{"compound": "α-cristobalite SiO2(101) with 4.9 single silanols per nm²", "system": "reaction O-H* + W(NtBu)2(NMe2)2 → O-W(NtBu)(NHtBu)(NMe2)2* (addition across a double bond), 1.63 nm² cell", "method": "RPBE//r2SCAN+rVV10", "remark": "not checked against measurements", "binding energy of the reactant to the surface (negative if bound) [eV]": 0.44, "E_rxn of the product vs. separated reactants [eV]": 0.71, "ΔE from isolated reactants to the product in its lowest-energy configuration found [eV]": 0.64}
{"compound": "amorphous Ga-Zn mixed oxide with a molar Ga-to-Zn ratio of 1:5", "system": "Zn atom (bonded to 4 O; 2.48 Å from the defect) at interstitial H (charge +1; as a hydroxyl; nearest metals Zn at 2.5 Å, Zn at 2.5 Å, Zn at 2.6 Å, Zn at 2.8 Å and Zn at 2.9 Å)", "method": "r²SCAN", "remark": "such values missed their lab check; a learned potential made the glass; includes a lasting rearrangement of the glass; the sign means little, as η is near 1", "C_Q (e²qQ/h) of ⁶⁷Zn [MHz]": -14.4, "EFG asymmetry parameter η": 0.91}
{"compound": "HBr/α-Al₂O₃(1-102) adsorption system (0.8 molecules nm⁻², initially clean surface)", "system": "1.22 nm² supercell", "method": "rev-vdW-DF2//r2SCAN+rVV10", "ΔV_vac relative to the unmodified surface, referenced to the bulk-like potential in the slab interior [eV]": 0.50}
{"compound": "AlN(0001) (0.75 ML NH₂ and 0.25 ML NH₃ filling the Al top sites) + 6.0 HCl adsorbed per nm²", "system": "1.00 nm² supercell", "method": "r2SCAN+rVV10", "remark": "the polar slab has an unscreened field", "no. of broken back bonds (whole cell)": 0}
{"compound": "Sb monomer on bare GaN(10-10)", "method": "GGA-PBEsol", "remark": "not checked against measurements", "E_ads (vs. isolated atom, negative = bound) [eV]": -2.424}
{"compound": "GaAs (gallium monoarsenide)", "system": "Se–vacancy defect pair (Se_As–V_Ga), charge 0, spin 1, about Cs symmetry, nucleus: As with 4 Ga at 2.45 to 2.47 Å, 4.06 Å from the atom with the most spin, mean of 2 alike", "method": "r2SCAN on HSE06 geometries", "remark": "the ground state is unsure", "eQV_zz/h at the ⁷⁵As nucleus [MHz]": 9.91, "integrated spin magnetization in the atom's Voronoi volume [electrons]": 0.043}
{"compound": "vacuum-separated HfO₂ (110) slab containing 2 cation planes and constructed from the tetragonal structure (space group P42/nmc)", "system": "indexed using lattice constants 3.6 × 3.6 × 5.2 Å, uncoated, variable-cell relaxation in plane, as-cut area basis", "method": "r2SCAN+rVV10", "remark": "not checked against measurements; the film left that phase as it relaxed, and what it became depends on the search", "mean bond length in cation plane 1 from each surface, averaged over both sides [angstrom]": 2.043}
{"compound": "aqueous cleavage of the Si-Cl bond of Si(SiH3)3-Cl (a cluster model of silicon after a halogen's etch) by HO2⁻ (keeping its O-O bond)", "system": "associative pathway, 3 additional explicit waters, etchant concentration 1 mol/L", "method": "LC-ωPBE-D3(BJ)/SMD//B3LYP-D4", "remark": "this method missed its lab check; rough, as its top isn't a saddle", "Δ‡G at 25 °C (greatest increase from the reactants or any preceding local minimum) [kJ mol⁻¹]": 19.3, "log10 of the per-bond transition state theory rate in s⁻¹ at 25 °C in 1 M etchant": 9.4}
{"compound": "Ti2N", "space_group": "P42/mnm", "system": "I trapped at a vacancy of N, I next to 8 Ti and 3 N, host Ti displaced off the lattice sites, including the vacancy's formation, I taken from I2 gas, removed N referred to the pure element", "method": "RPBE on rescaled r2SCAN geometries", "remark": "not checked against measurements", "solution energy without ZPE correction [eV]": 9.51, "solution energy E_sol with r²SCAN ZPE [eV]": 9.54}
{"compound": "amorphous Ga-Zn mixed oxide with a molar Ga-to-Zn ratio of 1:1", "system": "Ga atom (bonded to 4 O; to 5 O without the defect; 3.05 Å from the defect) at an O vacancy holding one H (charge -1; as H on metal; the missing O was bonded to 1 Ga and 3 Zn; nearest metals Ga at 1.8 Å, Zn at 2.6 Å, Zn at 2.6 Å, Zn at 2.7 Å and Ga at 2.8 Å)", "method": "LAK on r2SCAN geometries", "remark": "such values missed their lab check; a learned potential made the glass; metals trap two of the electrons; includes a lasting rearrangement of the glass", "nuclear quadrupole coupling constant C_Q of ⁷¹Ga [MHz]": 22.1}
{"compound": "Si-Si oxidation in SiF₃-Si(SiH₃)₂GeH₃ (SiGe model cluster) by H₂O₂(aq)", "system": "multistep oxidation in 1 M etchant with 3 extra explicit solvent waters", "method": "ωB97M-V/SMD//B3LYP-D4", "remark": "this method missed its lab check", "Δ‡G at 25 °C (greatest increase from the reactants or any preceding local minimum) [kJ mol⁻¹]": 58.6, "log10 of the per-bond transition state theory rate in s⁻¹ at 25 °C in 1 M etchant": 2.5, "log_10 of the per-bond second-order Eyring rate constant (M⁻¹ s⁻¹) at 25 °C in the dilute limit": 2.5}
{"compound": "monoclinic gallium sesquioxide", "system": "Ca–Fe defect pair (Ca_Ga–Fe_Ga), charge +1, spin 3/2, on the Ga site with 6 O at a mean 2.00 Å and the Ga site with 6 O at a mean 2.00 Å, about C1 symmetry, nucleus: O with 1 Fe at 1.91 Å, 2 Ga at 1.91 to 2.08 Å and 1 Ca at 2.35 Å, 1.91 Å from the atom with the most spin", "method": "r2SCAN on HSE06 geometries", "remark": "the ground state is unsure", "¹⁷O CQ [MHz]": -5.81, "integrated spin magnetization in the atom's Voronoi volume [electrons]": 0.048}
{"compound": "Si(001)-(2×1) slab with the remaining surface sites passivated by hydrogen", "system": "band of the Si-Si stretch of SiH3 bonded to Si (mixed with the motion of the slab's own bonds; one mode per cell) at the reacting site after the step Si2H6(g) → SiH3* + SiH3* (at the two atoms of one dimer (bare Si and bare C)), 2.4 nm² surface cell", "method": "GGA-PBEsol", "remark": "not checked against measurements; the product may have lower forms; less sure, as it couples to atoms that were held", "IR band intensity per simulation cell (electric field along the surface normal) [km/mol]": 0.6}
{"compound": "β-Si3N4(0001) with 6.0 OH and 6.0 NH per nm²", "system": "etch step (*N)2(*NH)Si(OH) + H2O(g) → (*N)(*NH)Si(OH)2 + *NH (H2O breaking the Si-N back bond (to *N), with a neighbouring group of the surface as the proton's relay), 1.50 nm² cell", "method": "r2SCAN+rVV10", "remark": "the surface is metastable, as it has a lower form; charges from the smooth valence density", "net charge of the gas-derived atoms from Bader analysis of the adsorbed product state [e]": -0.17}
{"compound": "MoBr₃* → MoBr₂* + Br* on Si-terminated Mo₃Si(110) with 17.7 Si/nm² preadsorbed", "system": "supercell area of 1.35 nm²", "method": "harmonic transition-state theory on r2SCAN+rVV10//rev-vdW-DF2", "remark": "the same calculation in rev-vdW-DF2 missed its lab check on clean surfaces' barriers; the surface itself rearranges; the search may have missed a lower arrangement of the layer", "log10 of the reverse rate constant in s⁻¹ at 300 °C, per site at unit coverages": 9.2}
{"compound": "solution-phase equilibrium [Ce(C₂O₄)₂(H₂O)₄]⁻ ⇌ [Ce(C₂O₄)₂(OH)(H₂O)₂]²⁻ + H₂O + H⁺ in water", "system": "ligand, in any protonation state: oxalate", "method": "PBE0-D3(BJ)/SMD//B3LYP-D4 with no outer waters and a literature proton hydration energy", "remark": "the same calculation in ωB97M-V/SMD missed its lab check; the method's mean absolute error on like measurements is 4.1 log units", "dissociation constant (pKa, 25 °C)": 13.7}
{"compound": "Al4Sb3As", "space_group": "P-43m", "system": "K on Al's site, an ordered alloy, with the pure elements as reservoirs", "method": "rev-vdW-DF2 with HSE06 band edges", "remark": "not converged with the cell's size; not checked against measurements", "formation energy (EF = Eg/2) [eV]": 2.33, "thermodynamically stable charge state at EF = E_VBM + Eg/2 [e]": -1}
{"compound": "C-type yttrium sesquioxide", "system": "Ge–H defect pair (Ge_Y–Hᵢ), charge 0, on the Y site with 6 O at 2.28 Å, atom: O with 1 H at 1.00 Å and 3 Y at 2.27 to 2.39 Å, 1.0 Å from the defect", "method": "HSE06 ΔSCF on r2SCAN geometries", "remark": "such values missed their lab check", "O 1s core-level shift relative to the perfect crystal [eV]": 1.52}
{"compound": "(V_O + 2H) defect near the interface of Si₄O₅N₂ with the Si(001) substrate", "system": "within non-crystalline Si₄O₅N₂, 1.5 Å from interface no. 1", "method": "HISS", "remark": "one site in one model; not checked against measurements", "energy required to remove 2 H as free atoms, with the charge staying at 0 [eV]": 4.81, "Eb relative to 2 isolated H atoms (Eb > 0 if bound), EF at the valence band maximum of Si [eV]": 4.81, "Eb relative to 2 isolated H atoms (Eb > 0 if bound), EF at midgap of Si [eV]": 4.81, "energy released on binding 2 free H atoms, EF = E_CBM of Si [eV]": 4.81}
{"compound": "amorphous In-Ga-Zn oxide (In:Ga:Zn = 10:1:1)", "system": "O atom (bonded to 3 In and 1 Zn at 2.01 to 2.18 Å), defect-free, quenched sample 7", "method": "HSE06 on r2SCAN geometries", "remark": "such values missed their lab check; a learned potential made the glass; the sign means little, as η is near 1", "¹⁷O quadrupole coupling constant (C_Q) [MHz]": -2.62}
{"compound": "aqueous cleavage of the Si-H bond of SiH(CH3)2-H (a cluster model of hydrogen-rich SiC or SiCO) by HF", "system": "1 M etchant, +3 explicit H2O, direct reaction, no adduct formed", "method": "PBE0-D3(BJ)/SMD//B3LYP-D4", "remark": "this method missed its lab check", "Δ‡G at 25 °C (greatest increase from the reactants or any preceding local minimum) [kJ mol⁻¹]": 104.7, "log10 of the per-bond transition state theory rate in s⁻¹ at 25 °C in 1 M etchant": -5.6}
{"compound": "clean Cu(111)", "system": "surface Cu atom (bonded to 9 Cu, and to Cl of the adsorbate; level with the adsorbate-free surface's top heavy atom; one of 8 alike) beside the adsorbed product of the step MoCl4* → MoCl3* + Cl* (earlier: MoCl5 dissociates at its bond to Cl), surface concentration Γ = 1.14 nm⁻²", "method": "r2SCAN+rVV10", "remark": "the product may have lower forms", "shortest Cu–Cu bond [angstrom]": 2.46, "maximum bond distance r_max(Cu–Cu) [angstrom]": 2.58, "length of the Cu-Cl bond to the adsorbed species [angstrom]": 2.37}
{"compound": "gaseous Ru(CO)(PF3)", "system": "name: carbonyl(trifluorophosphine)ruthenium", "method": "G0W0@ωB97X-D3(BJ)//ωB97X-D3(BJ)", "remark": "not checked against measurements; a ground state's spin is unsure", "binding energy of occupied level 13 counted down from the HOMO, degenerate levels counted once [eV]": 33.9, "binding energy of occupied level 14 counted down from the HOMO, degenerate levels counted once [eV]": 37.8, "binding energy of occupied level 15 counted down from the HOMO, degenerate levels counted once [eV]": 39.3}
{"compound": "isolated Au adatom on graphene under 1.5% biaxial tensile strain", "method": "r2SCAN+rVV10", "remark": "this method missed its lab check on barriers", "adatom migration barrier for hopping in the most favourable direction [eV]": 0.030}
{"compound": "reaction NiO(tmeda)* → Ni(tmeda)* + O* on Ni(111)", "system": "tmeda: tetramethylethylenediamine", "method": "optB88-vdW//rev-vdW-DF2", "remark": "this method puts whole depositions too far uphill", "ΔEr (each adsorbed species calculated separately) [eV]": 0.03}
{"compound": "the reaction Cu(hfac)2(g) + [Al(N(CH3)2)3]2(g) + 13/2 H2(g) → CuAl(s) + Al(N(CH3)2)2(hfac)(g) + 4 CH3NCH2(g) + CH3CCH(g) + C2H4(g) + 2 H2O(g) + 6 HF(g)", "system": "hfac: hexafluoroacetylacetonate", "method": "RPBE//rev-vdW-DF2", "remark": "this method missed its lab check, putting depositions too far uphill", "ZPE-uncorrected reaction energy (electronic energies only) [eV]": -1.40, "Gibbs free energy of reaction at 200 °C and 1 bar partial pressure of each gas [eV]": -7.12, "Gibbs free energy of reaction at 300 °C and 1 bar partial pressure of each gas [eV]": -8.38, "Gibbs free energy of reaction at 400 °C and 1 bar partial pressure of each gas [eV]": -9.62}
{"compound": "vacuum-separated ZrO₂ (101) slab containing 5 cation planes and constructed from the tetragonal structure (space group P42/nmc)", "system": "Miller indices referred to a 3.6 × 3.6 × 5.2 Å cell, NH substituted for O, 4 per 45 Å² surface cell on each side", "method": "r2SCAN+rVV10", "remark": "not checked against measurements; sensitive to the arrangement of H", "effective coordination number (ECN) in cation layer 1, counting from the face with higher E_vac": 5.8, "effective coordination number (ECN) in cation layer 2, counting from the face with higher E_vac": 6.3, "effective coordination number (ECN) in cation layer 3, counting from the face with higher E_vac": 6.3, "effective coordination number (ECN) in cation layer 4, counting from the face with higher E_vac": 6.2, "effective coordination number (ECN) in cation layer 5, counting from the face with higher E_vac": 5.8}
{"compound": "diffusion of C along the Σ9 (114)[1-10] symmetric tilt grain boundary of fcc Ir", "method": "GGA-PBEsol", "remark": "the same calculation in r2SCAN missed its lab check", "Arrhenius activation energy for diffusion along [1-10], including any point-defect formation term [eV]": 0.63, "Arrhenius activation energy for diffusion along [22-1], including any point-defect formation term [eV]": 2.53, "minimum activation energy over directions, referenced to bulk diffusion [eV]": -1.11, "Qgb,min − Q_bulk + E_seg [eV]": -2.85}
{"compound": "ordered GeSe₀.₂₅S₀.₇₅", "space_group": "P-1", "system": "Ru in an interstitial position, atomically ordered alloy, growth limit most favourable to defect formation, ruthenium chemical potential of -1.02 eV measured from the element", "method": "r2SCAN+rVV10 with HSE06 band edges", "remark": "a lower state may be missing; not checked against measurements", "formation energy (EF = Eg/2) [eV]": 2.29}
{"compound": "loss of one H atom from adsorbed CH₃CH₂I to the Mo(110) surface, leaving CH₃CHI* and H*, at a CH₂CHCH₂ precoverage of 2.7 per nm²", "system": "supercell area of 1.12 nm²", "method": "harmonic transition-state theory on r2SCAN+rVV10//rev-vdW-DF2", "remark": "the same calculation in rev-vdW-DF2 missed its lab check on clean surfaces' barriers; the barrier may be too high, as the path starts above the reactants' lowest state; may be too fast, as any rise to the separated fragments isn't counted; a reactant or product has no intact minimum; further bonds break past the saddle", "log₁₀ of the forward rate constant kf (s⁻¹) at 200 °C": 4.6, "log₁₀ of the forward rate constant kf (s⁻¹) at 300 °C": 6.0, "log₁₀ of the forward rate constant kf (s⁻¹) at 400 °C": 6.9}
{"compound": "CH₃C(CH₃)NC(CH₃)NCH(CH₂)CH₂_ads → CH₃C(CH₂)NC(CH₃)NCH(CH₂)CH₂_ads + H_ads on aluminum-terminated NiAl(100)", "method": "harmonic transition-state theory on rev-vdW-DF2", "remark": "this method missed its lab check on barriers", "log₁₀ of the forward rate constant kf (s⁻¹) at 200 °C": 1.9, "log₁₀ of the forward rate constant kf (s⁻¹) at 300 °C": 4.0, "log₁₀ of the forward rate constant kf (s⁻¹) at 400 °C": 5.4, "log10 of the reverse rate constant in s⁻¹ at 300 °C, per site at unit coverages": 0.1}
{"compound": "monoclinic P21/c Hf₀.₅Zr₀.₅O₂ with 12.5% cation-site Tm doping and 3.12% of O sites vacant for charge compensation", "system": "stress-free, Hf₁₄Zr₁₄Tm₄O₆₂ SQS supercell, one configuration", "method": "GGA-PBEsol", "remark": "not checked against measurements", "min(apc, bpc, cpc) [angstrom]": 5.155, "pseudocubic lattice parameter bpc, with apc ≤ bpc ≤ cpc [angstrom]": 5.204, "longest cell edge in the pseudocubic setting [angstrom]": 5.308}